Calculated properties

compound & space group & case & method & remark & result \\
\hline
gas-phase abstraction Ni(tmeda)Cl2 + CH3 → Ni(CH3N(CH2)CH2CH2N(CH3)CH3)Cl2 + CH4 & - & tmeda: tetramethylethylenediamine & transition-state theory with Eckart tunneling on ωB97M-V//ωB97X-D3(BJ) & not checked against measurements; spin-contaminated & log10 of the rate constant in cm³ molecule⁻¹ s⁻¹ (100 °C, high-pressure limit) -29.7; log10 of the rate constant in cm³ molecule⁻¹ s⁻¹ (200 °C, high-pressure limit) -26.6; log10 of the rate constant in cm³ molecule⁻¹ s⁻¹ (300 °C, high-pressure limit) -24.5; log10 of the rate constant in cm³ molecule⁻¹ s⁻¹ (400 °C, high-pressure limit) -22.9 \\
ZrHfO$_4$ & P-1, no. 2 & copper at the zirconium position, chemically ordered alloy & G₀W₀@r2SCAN + r2SCAN relaxation energies & less sure for a partly filled d or f shell; the host's gap may be too narrow; not converged with the cell's size; not checked against measurements & transition level above valence band (+2/+1) 0.43 eV; transition level above valence band (-2/-3) 4.80 eV \\
isolated neutral V–I diatomic system & - & screened-to-unscreened ratio of the internuclear potential, for the lowest state found & scalar-relativistic r2SCAN & not checked against measurements; r2SCAN's free V atom has a configuration that isn't the lowest in CCSD(T) & screening function (1 Å apart) 0.0101; screening function (1.1 Å apart) 0.00730; screening function (1.2 Å apart) 0.00527; screening function (1.3 Å apart) 0.00381; screening function (1.4 Å apart) 0.00275; screening function (1.5 Å apart) 0.00193 \\
bare Pt(111) & - & reaction Mo(MeCp)(CO)2(NO) → Mo(MeCp)(CO)2* + NO* (Mo(MeCp)(CO)2(NO) = dicarbonyl(methylcyclopentadienyl)(nitrosyl)molybdenum), 1.07 nm² cell & r2SCAN+rVV10 & not checked against measurements; its electronic state is in doubt & reaction energy (from the separated reactants to the adsorbed products) -3.81 eV \\
monoclinic ZrO$_2$ & P2$_1$/c, no. 14 & defect pair of nitrogen at the oxygen position and an oxygen vacancy, charge 0, spin 1/2, on the O site with 4 Zr at a mean 2.21 Å and the O site with 3 Zr at a mean 2.09 Å, about C1 symmetry, nucleus: Zr with 5 O at 2.09 to 2.18 Å and 1 N at 2.12 Å, 4.14 Å from the atom with the most spin & HSE & hardly checked against measurements for such a metal; the orbital term is left out, and may be large; the isotropic part lacks core polarization & axial ⁹¹Zr hyperfine coupling b (A∥ = a + 2b) -6.99 MHz \\
lone Cu adatom on the Mo-alloyed Ru(0001) surface, with Mo in 25% of top-layer sites & - & - & transition-state theory on r2SCAN+rVV10 & not checked against measurements; the added element's arrangement is assumed & rate per path of hopping in the easiest direction (25 °C) 2.2e+08 s⁻¹; rate per path of hopping in the easiest direction (100 °C) 1.4e+09 s⁻¹; rate per path of hopping in the easiest direction (250 °C) 1.1e+10 s⁻¹; rate per path of hopping in the easiest direction (400 °C) 3.4e+10 s⁻¹ \\
the reaction H2* → 2 H* on Ir(111) precovered with 2.9 CH2CHCH2 per nm² & - & 1.03 nm² cell & r2SCAN+rVV10//rev-vdW-DF2 & not checked against measurements & reaction energy (each species adsorbed separately) -1.23 eV \\
amorphous In-Ga oxide (In:Ga = 3:1) & - & In atom (neighbours O at 2.07, 2.10, 2.14, 2.22 and 2.29 Å; nearest metal Ga at 3.03 Å), defect-free, quenched sample 2 & LAK ΔSCF on r2SCAN geometries & not checked against measurements; a learned potential made the glass & core-level In 3d binding-energy shift (relative to its element's mean in the defect-free film) -0.12 eV \\
substrate-free HfO$_2$ film 8 cation layers thick, cut parallel to the (112) plane of the tetragonal P42/nmc crystal & - & indexing cell: 3.6 × 3.6 × 5.2 Å, surface substitution: O → 2 F, count on each face: 2 per 36 Å² cell & r2SCAN+rVV10 & not checked against measurements; it may have no barrier to the lower form; only metastable & surface stress along the cell's 5.04 Å edge (positive if tensile) -1.26 N/m; surface stress perpendicular to the cell's 5.04 Å edge (positive if tensile) -0.55 N/m; magnitude of the shear surface stress along the cell's 5.04 Å edge 0.26 N/m \\
gaseous RuCl3(OH) & - & name: trichloro(hydroxo)ruthenium & ωB97M-V//ωB97X-D3(BJ) & - & electronic energy of the triplet relative to the singlet 0.36 eV; electronic energy of the quintet relative to the singlet 0.44 eV \\
hydrogen transfer from CHNH* to the Sc/Si-terminated ScSi(010) surface (c < a < b axis convention) to give HCN* and H* & - & - & rev-vdW-DF2 & not checked against measurements & reaction energy (each species adsorbed separately) 0.03 eV \\
cubic AlP & - & nitrogen interstitial defect & HSE & a lower state may be missing; this method missed its lab check on levels & zero phonon line (hole capture at charge -1) 1.61 eV; relaxation energy (hole capture at charge -1) 0.60 eV; mean phonon energy (hole capture at charge -1) 54 meV; lower bound on the Huang Rhys factor (hole capture at charge -1) 11.1; classical barrier to nonradiative capture (hole capture at charge -1) 0.42 eV; emission peak if radiative (hole capture at charge -1) 1.01 eV \\